First-principles data

rev-vdW-DF2 predicts that an adlayer of OH on Mo(321) (1.11 nm² cell) (remark: at best metastable in rev-vdW-DF2) has a work function (16.2 per nm²) of 3.04 eV and a mean Bader charge per adsorbate (16.2 per nm²) of -0.59 e.
PBEsol on rescaled r²SCAN geometries predicts that a freestanding [111]-oriented nanowire, 0.78 nm in diameter, of scandium trialuminide in Pm3̄m (20 atoms per repeat, as Al15Sc5) (remark: this method missed its lab check on elements' work functions; run without spin, though it may be magnetic) has a work function of 3.82 eV.